Formula  System  Method  Remark  Result
gaseous AlH2(OSiMe3)  name: dihydrido(trimethylsiloxo)aluminium  ωB97M-V//ωB97X-D3(BJ)  -  cation relaxation energy (E_relaxed − E_neutral geometry) -0.85 eV
gaseous MoS3  name: molybdenum trisulfide  ωB97M-V//ωB97X-D3(BJ)  spin-contaminated  ΔE_relax (cation, neutral geometry → rearranged cation geometry) -0.59 eV
gaseous Ge(OMe)2  name: dimethoxogermanium  ωB97M-V//ωB97X-D3(BJ)  -  ΔE_relax (cation, neutral geometry → rearranged cation geometry) -0.79 eV
gaseous Zr(O)H2  name: dihydridooxozirconium  ωB97M-V//ωB97X-D3(BJ)  -  ΔE_relax (cation, neutral geometry → rearranged cation geometry) -3.09 eV; ΔE_relax (anion, neutral geometry → anion geometry) -0.09 eV
gaseous GaH(NH2)2  name: diamidohydridogallium  ωB97M-V//ωB97X-D3(BJ)  -  cation relaxation energy (E_relaxed − E_neutral geometry) -0.27 eV
gaseous SiF(OH)3  name: fluorotrihydroxysilane  ωB97M-V//ωB97X-D3(BJ)  -  cation relaxation energy (E_relaxed − E_neutral geometry) -0.85 eV
gaseous RhCp(CO)(PF3)  name: carbonyl(cyclopentadienyl)(trifluorophosphine)rhodium  ωB97M-V//ωB97X-D3(BJ)  -  cation relaxation energy (E_relaxed − E_neutral geometry) -0.45 eV
gaseous InCl2(NH3)  name: amminedichloroindium  ωB97M-V//ωB97X-D3(BJ)  -  cation relaxation energy (E_relaxed − E_neutral geometry) -1.16 eV; ΔE_relax (anion, neutral geometry → anion geometry) -0.79 eV